DD-RSH-CAM predicts that an Ir_Mg center in rutile magnesium fluoride in P42/mnm has a distance from the Ir atom to its nearest neighbour, F (charge +3) of 1.81 Å, a displacement of the Ir atom from the lattice site (charge +3) of 0.01 Å, a distance from the Ir atom to its nearest neighbour, F (charge +2) of 1.89 Å, a displacement of the Ir atom from the lattice site (charge +2) of 0.00 Å, a distance from the Ir atom to its nearest neighbour, F (charge +1) of 1.98 Å and a displacement of the Ir atom from the lattice site (charge +1) of 0.00 Å.